First-principles data

crystal, space group, case, method, result
Janus SnSSe, P3m1, "ultrathin sheet, 2-layer-thick film", r2SCAN, hole effective mass (harmonic mean over directions) 0.441 m0
Pt3PdGeSi3, Pm, "As atom occupying a Si lattice site (next to 1 Pd, 5 Pt and 2 Si), substituted fraction x = 1/12", PBEsol, electronic density of states near the Fermi level (within about 0.4 eV) 0.274 states/eV per atom
ScInS3, Cm, -, PBE, a-axis lattice constant 13.67 Å; length of lattice vector b 3.799 Å; length of lattice vector c 8.991 Å; density ρ 3.796 g/cm³; average nearest-neighbour interatomic distance 2.534 Å; angle β between the conventional lattice vectors a and c 106.4 degrees
RbBSe3(0 1 0), P2_1/c, film thickness 18.4 Å, PBEsol, ionization potential 3.78 eV